DFT results

Calculations on the La4ZnGa3 (114) surface (I4/mmm) (top layer La4ZnGa3, then La4ZnGa3) with r²SCAN yield a γ_surf of 0.93 J/m2.

Calculations on the BaNiF4 (100) surface (Cmc2_1) (top layer BaNiF4, then BaNiF4) with r2SCAN+U yield a γ_surf of 0.58 J/m2.

Calculations on the V4SiC2 (100) surface (Cmcm) (top layer V4SiC2, then V4SiC2) with r²SCAN yield a γ_surf of 3.27 J/m2.

With r2SCAN+rVV10, we obtain for the C8H7CoN3O2S2 (011) surface (P-1) (top layer S, then C) a γ_surf of 0.15 J/m2.

Calculations on the (100) surface of B2 HfRu (Pm-3m) (ending in half a plane of Ru over Hf) with r²SCAN yield a γ_surf of 2.70 J/m2.

With r2SCAN+U, we obtain for the double perovskite Ba2MnWO6 (100) surface (top layer a half layer of Ba, then O) a γ_surf of 1.17 J/m2.

Calculations on the Pr3TiSb5 (10-11) surface (P6_3/mcm) (top layer a half layer of TiSb2, then Pr) with r2SCAN+rVV10 yield a γ_surf of 0.97 J/m2.

With r²SCAN, we obtain for the La2Pd3AuSn4 (112) surface (P-4m2) (top layer PdSn, then La2PdAuSn2) a γ_surf of 0.93 J/m2.